Calculated properties

The initial uptake of MoO2Cl2 with no inhibitor on θ-TaN(0001), with a full layer of NH in the places of the next N versus amorphous HfO2 with 6.7 OH per nm² (precursor at 10 Pa) was studied in transition-state theory on rev-vdW-DF2//r²SCAN+rVV10 (no better than guessing on published processes) (remark: this method missed its lab check on sticking probabilities; first steps on ideal surfaces, not a film's selectivity; one patch of a glass that a learned potential made; this approach missed its lab check on selectivity), where its log10 relative uptake rate of TaN with a NH adlayer with respect to HfO2 at 250 °C equals -7.8, its log10 relative uptake rate of TaN with a NH adlayer with respect to HfO2 at 400 °C equals -7.0 and its log10 relative uptake rate of TaN with a NH adlayer with respect to HfO2 at 550 °C equals -6.1.